OH-functionalized amorphous SiO2 (4.1 groups/nm²), reaction O-H* + O-Pd(acac)* → (O)2Pd* + Hacac (later ligand exchange; following O-H* + Pd(acac)2 → O-Pd(acac)* + Hacac; the grafted Pd is bonded to one O and one OH of the surface), periodic cell with a 1.45 nm² cross section by r2SCAN+rVV10 (remark: may be largely strain; one patch of a glass that a learned potential made) => computed band gap of the thin slab after the reaction step (surface states included, any gas-phase product removed) 1.19 eV